{"compound": "Ru(Me-amd)2(CO)2 adsorbed on Ru(10-15) precovered with 5.9 Si per nm²", "system": "1.69 nm² cell, Me-amd: N,N'-dimethylacetamidinate", "method": "r2SCAN+rVV10//rev-vdW-DF2", "remark": "the same calculation in rev-vdW-DF2 missed its lab check on clean surfaces; an adsorbed state may be short-lived; the clean surface was searched harder than the layer; it binds differently on the clean surface", "change in adsorption energy relative to the clean surface (positive = weaker binding) [eV]": 3.28}
{"compound": "N2O on Rh(111) in the presence of preadsorbed Cp (1.9 × 10¹⁴ cm⁻²)", "system": "surface cell area 1.57 nm²", "method": "r2SCAN+rVV10//rev-vdW-DF2", "remark": "the same calculation in rev-vdW-DF2 missed its lab check on clean surfaces; the slab's lower magnetic state isn't used; the clean surface's cell may differ in width", "change in adsorption energy relative to the clean surface (positive = weaker binding) [eV]": -0.15}
{"compound": "CHOH on EtCp-precovered Ir(111) (1.9 EtCp/nm²)", "system": "surface cell area 1.61 nm²", "method": "rev-vdW-DF2", "remark": "this method missed its lab check on clean surfaces; the clean surface's cell may differ in width", "change in adsorption energy relative to the clean surface (positive = weaker binding) [eV]": 0.19}